K2HgCdF6 in P21/c
functional: r2SCAN
potassium electric field gradient (V_zz): -1.13 ×10²¹ V/m²
electric field gradient asymmetry η at the potassium nucleus: 0.09
modulus of the potassium nuclear quadrupole coupling e²Qq/h: 1.65 MHz
highest K NQR frequency: 0.827 MHz
cadmium electric field gradient (V_zz): -0.76 ×10²¹ V/m²
electric field gradient asymmetry η at the cadmium nucleus: 0.93

TlEuMo2O8 in Pbcn
functional: r2SCAN
K/G: 2.53
longitudinal sound velocity: 3.15 km s⁻¹
transverse elastic wave velocity v_t: 1.60 km s⁻¹
Debye velocity: 1.80 km s⁻¹
Debye characteristic temperature: 211 K
κ_min: 0.55 W m-1 K-1

LaRhSe in P3m1
functional: r2SCAN
interband ε_2 averaged over 800–2500 nm: 10

ZnSc2S4 in Pnma
functional: r2SCAN
heat of formation: -1.82 eV/atom

Na3Ba3Sb2As in P-62m
functional: r2SCAN+rVV10
energy separation ΔE to the next valence band: 0.30 eV

Sr2IrGe in Amm2
functional: r2SCAN
ratio of absorption cross-section to particle volume for a small sphere suspended in water at wavelengths of 400 to 700 nm: 19 μm²/μm³
ratio of absorption cross-section to particle volume for a small sphere suspended in water at wavelengths of 700 to 1350 nm: 5.3 μm²/μm³

Ti4Cr2Al3C3 in C2/c
functional: r2SCAN
Bader volume averaged over Ti sites: 9.7 Å3
Bader volume averaged over Cr sites: 11.6 Å3
Bader volume averaged over Al sites: 19.0 Å3
Bader volume averaged over C sites: 11.5 Å3

BaRhBiSb in P4/nmm
functional: r2SCAN+rVV10
μ_0M: 0.031 T
DOS spin polarization at E_F: -8 %

Sc4Ir2Al in R-3m
functional: r2SCAN
worst-axis resistivity scaling figure of merit ρ_0 × λ: 19.8 ×10⁻¹⁶ Ω m²

NdGaGe2O7 in P21/c
functional: r2SCAN shifted to the HSE06 gap
remark: 4f levels left out
direct absorption edge (α = 1 μm⁻¹): 5.24 eV
theoretical blueshift of the absorption onset from the bandgap: 0.27 eV
direct absorption edge (α = 10 μm⁻¹): 6.10 eV
direct optical absorption coefficient α at λ = 589 nm: 0.00 per μm
theoretical maximum power conversion efficiency of a 0.5 μm thick solar cell from direct absorption: 0.0 %

Ta2Pd in P4/nmm
functional: r2SCAN
Bader volume averaged over Ta sites: 16.6 Å3
Bader volume averaged over Pd sites: 17.6 Å3

CrVO4-type titanium(III) orthophosphate
functional: HSE06
highest Ti on-site moment magnitude within atom-centered spheres: 0.70 Bohr magnetons

ScRuSn4 in I4/mcm
functional: r2SCAN
heat of formation: -0.30 eV/atom

Sc4Co3Au in P4/mmm
functional: r2SCAN
reflectance at a wavelength of 450 nm: 48 %
reflectance at a wavelength of 550 nm: 42 %
reflectance at a wavelength of 633 nm: 42 %
reflectance at a wavelength of 650 nm: 42 %

Y8SnAs3Te4 in R-3m
functional: r2SCAN+rVV10
colour parameter L*: 60
CIELAB a* (+ red, − green): 3
CIELAB b*: -6
metric chroma C*_ab: 7

LaAg4Ga in F-43m
functional: r2SCAN
heat of formation: -0.20 eV/atom

Rb2Hg3Sn2S8 in P21/c
functional: r2SCAN+rVV10
C44: 9.5 GPa
C55: 6.5 GPa
C66: 7.6 GPa
C15: 0.2 GPa
C25: -1.8 GPa
C35: -1.3 GPa

LuRuO4 in P21/c
functional: r2SCAN
magnetic moment: 0.00 μ_B/atom

BaLa2MgO5 in Immm
functional: r2SCAN
C11: 218 GPa
C12: 53.0 GPa
C13: 89.2 GPa
C22: 219 GPa
C23: 59.1 GPa
C33: 207 GPa

Nb2NiGe2 in C2/m
functional: r2SCAN
niobium 4d density of states at the Fermi energy per eV per niobium atom: 0.37
nickel 3d density of states at the Fermi energy per eV per nickel atom: 0.18
germanium 4s density of states at the Fermi energy per eV per germanium atom: 0.004
germanium 4p density of states at the Fermi energy per eV per germanium atom: 0.043

C8H5FeNO2S in P21/m
functional: r2SCAN+rVV10
linear pressure coefficient of E_g: 32.7 meV/GPa
theoretical band gap volume deformation potential: -0.39 eV
theoretical slope of the minimum direct gap vs. ln(V/V_0): -0.40 eV
incompressibility K: 12.0 GPa

La2NiGa10 in I4/mmm
functional: r2SCAN
real relative permittivity (n² − k²) at 633 nm: -2.7
imaginary part of the dielectric constant at a wavelength of 633 nm: 33

Cu2PdSnS4 in I-42m
functional: HSE06
highest Pd on-site moment magnitude within atom-centered spheres: 0.74 Bohr magnetons
highest S on-site moment magnitude within atom-centered spheres: 0.14 Bohr magnetons
highest Cu on-site moment magnitude within atom-centered spheres: 0.13 Bohr magnetons

Ag3ZrBr2Cl6 in C2/m
functional: r2SCAN+rVV10
average Bader charge of Ag: 0.67 e
average Bader charge of Zr: 2.44 e
average Bader charge of Br: -0.38 e
average Bader charge of Cl: -0.61 e

Li2Ag2TiS4 in I-42m
functional: r2SCAN
density of states effective mass for electrons: 3.4 m_0
electron effective density of states (Nc) at 300 K: 1.5e+20 cm^-3
energy separation to the next conduction band: 0.10 eV
hole effective mass: 0.93 m_0
density of states effective mass of holes: 2.8 m_0
valence band effective density of states N_v at 300 K: 1.2e+20 cm^-3

Rb2WMoN4 in I-4
functional: r2SCAN
average volume per atom: 19.4 Å3/atom

SrCaZn2 in Amm2
functional: r2SCAN
worst-axis resistivity scaling figure of merit ρ_0 × λ: 29.2 ×10⁻¹⁶ Ω m²

Cu3(PO4)2·H2O in C2/c
functional: r2SCAN
closest H–O contact distance: 1.00 Å
closest P–O contact distance: 1.50 Å
closest Cu–O contact distance: 1.90 Å

Cs2AgCaF6 in P4/mmm
functional: r2SCAN
theoretical electronic band gap: 0.00 eV

La6InGe2S14 in P3
functional: r2SCAN
Bader volume averaged over La sites: 20.9 Å3
Bader volume averaged over In sites: 15.0 Å3
Bader volume averaged over Ge sites: 13.2 Å3
Bader volume averaged over S sites: 27.7 Å3

strontium metatantalate (SrTa2O6) in Pnma
functional: r2SCAN
Bader volume averaged over Sr sites: 16.4 Å3
Bader volume averaged over Ta sites: 9.1 Å3
Bader volume averaged over O sites: 14.0 Å3

Nb2PtAl in P4/mmm
functional: r2SCAN
electronic density of states N(E_F) with SO coupling: 0.66 per eV per atom
cohesive energy E_c including the spin-orbit interaction: 5.94 eV/atom